Simulation summary

crystal	system	method	remark	energy of the transition state relative to the gas-phase reactant [eV]
reaction Ru(C6H6)(chd)* → Ru(C6H6)* + chd* on Ru(10-15) precovered with 1.2 chd per nm²	1.69 nm² cell, chd: 1,3-cyclohexadiene	rev-vdW-DF2	this method missed its lab check on clean surfaces' barriers; DFT didn't follow the whole path	-3.15
bond-breaking step Si2H6* → SiH3SiH2* + H* on fluorine-precovered molybdenum (321), 10.8 F nm⁻²	A = 1.11 nm²	rev-vdW-DF2	this method missed its lab check on clean surfaces' barriers; the saddle is mainly another motion than the bond's breaking	-1.22
bond-breaking step CH3CH(CH3)OH* → CH3C(CH3)OH* + hydrogen adatom on iridium (111) with a preadsorbed CO density of 7.8 nm⁻²	A = 1.03 nm²	r2SCAN+rVV10//rev-vdW-DF2	the same calculation in rev-vdW-DF2 missed its lab check on clean surfaces' barriers; the barrier may be too high, as the path starts above the reactants' lowest state; the layer rearranges into a higher form than its reference, and a lower one may exist; the barrier may be too low, as DFT didn't follow the whole path; any barrier to entering the layer is left out	-0.04